DFT results

## SrPt2SnSb [P21/m, monoclinic]
r²SCAN results
reflectivity (450 nm): 45 %
reflectivity (550 nm): 54 %
reflectivity (633 nm): 62 %
reflectivity (650 nm): 63 %

## Zr2VPd [P4/mmm, tetragonal]
r²SCAN results
reflectivity (450 nm): 47 %
reflectivity (550 nm): 57 %
reflectivity (633 nm): 57 %
reflectivity (650 nm): 57 %

## BaZnIn4 [Cmcm, orthorhombic]
r²SCAN results
reflectivity (450 nm): 68 %
reflectivity (550 nm): 70 %
reflectivity (633 nm): 73 %
reflectivity (650 nm): 73 %

## La3Ir3Si7 [Amm2, orthorhombic]
r²SCAN results
reflectivity (450 nm): 45 %
reflectivity (550 nm): 50 %
reflectivity (633 nm): 55 %
reflectivity (650 nm): 56 %

## ScAg3Zn2 [P63/mmc, hexagonal]
r²SCAN results
reflectivity (450 nm): 46 %
reflectivity (550 nm): 55 %
reflectivity (633 nm): 67 %
reflectivity (650 nm): 68 %

## NiV2S4 [Fd-3m]
r²SCAN results
reflectivity (450 nm): 35 %
reflectivity (550 nm): 34 %
reflectivity (633 nm): 34 %
reflectivity (650 nm): 33 %

## MoCrGaC [P63mc, hexagonal]
r²SCAN results
reflectivity (450 nm): 47 %
reflectivity (550 nm): 49 %
reflectivity (633 nm): 51 %
reflectivity (650 nm): 52 %

## CaLa2YIr [P4/mmm, tetragonal]
r²SCAN results
reflectivity (450 nm): 48 %
reflectivity (550 nm): 54 %
reflectivity (633 nm): 53 %
reflectivity (650 nm): 53 %